PtZrSi in P4<sub>2</sub>22 by PBEsol -> formation energy per atom -0.54 eV atom⁻¹
NiFeMo in P2<sub>1</sub>/m by PBE -> formation energy per atom 0.02 eV atom⁻¹
Ga<sub>4</sub>CuCdO<sub>8</sub> in F-43m by MACE-MPA-0 (machine-learned potential) -> formation energy per atom -1.68 eV atom⁻¹
Ti<sub>2</sub>Co<sub>3</sub>PtSi<sub>2</sub> in Pm by PBEsol -> formation energy per atom -0.53 eV atom⁻¹
FeCoPd in P3m1 by PBEsol -> formation energy per atom 0.10 eV atom⁻¹
Hf3N4 in Fd-3m by PET-OMat-S (machine-learned potential) -> formation energy per atom -1.73 eV atom⁻¹
GaAlCu<sub>2</sub>O<sub>4</sub> in P-31m by PBE+D3 (remark: doubtful: it includes the strain energy of another functional's geometry) -> formation energy per atom -1.73 eV atom⁻¹
Al<sub>4</sub>LuSrGe<sub>4</sub> in P2/m by PBEsol (remark: doubtful: it includes the strain energy of another functional's geometry) -> formation energy per atom -0.38 eV atom⁻¹
Y4PO4I in C2/m by PBEsol -> formation energy per atom -2.91 eV atom⁻¹
CdGe<sub>2</sub>SiS<sub>5</sub> in Cm by rSCAN (remark: doubtful: it includes the strain energy of another functional's geometry) -> formation energy per atom -0.32 eV atom⁻¹
SnSiGe<sub>2</sub> in R3m by LDA+SOC (remark: doubtful: it includes the strain energy of another functional's geometry) -> formation energy per atom 0.08 eV atom⁻¹
Hf<sub>2</sub>AlLiO<sub>6</sub> in P4/mmm by PBEsol -> formation energy per atom -2.59 eV atom⁻¹
Ni<sub>5</sub>Co<sub>4</sub>Fe<sub>3</sub> in Pmmm by PBE -> formation energy per atom -0.05 eV atom⁻¹
WBa<sub>3</sub>S<sub>6</sub> in Fm-3m by PBEsol -> formation energy per atom -1.27 eV atom⁻¹
Co<sub>2</sub>RuMo<sub>3</sub>Si<sub>3</sub> in P3m1 by PBE -> formation energy per atom -0.09 eV atom⁻¹
CSiO<sub>4</sub> in P-3m1 by PBE -> formation energy per atom -1.31 eV atom⁻¹
In4Al2P3Sb3 in Cm by PET-OMat-S (machine-learned potential) -> formation energy per atom -0.16 eV atom⁻¹
AlGaN<sub>2</sub> in R-3m by PET-MAD-S 1.6 (machine-learned potential) -> formation energy per atom -0.83 eV atom⁻¹
AlIn<sub>5</sub>N<sub>3</sub>Sb<sub>3</sub> in Pm by LDA (remark: doubtful: it includes the strain energy of another functional's geometry) -> formation energy per atom 0.02 eV atom⁻¹
CuNiCo<sub>2</sub> in P-6m2 by PBE -> formation energy per atom 0.07 eV atom⁻¹
Au2AgSn in Amm2 by PBE (remark: doubtful: it includes the strain energy of another functional's geometry) -> formation energy per atom -0.04 eV atom⁻¹
MoCo2Al in Fm-3m by PET-OMat-S (machine-learned potential) -> formation energy per atom -0.20 eV atom⁻¹
In4Ga3As3Sb4 in Cm by WC (remark: doubtful: it includes the strain energy of another functional's geometry) -> formation energy per atom -0.13 eV atom⁻¹
VNbSi<sub>2</sub> in Cmmm by PBE -> formation energy per atom -0.30 eV atom⁻¹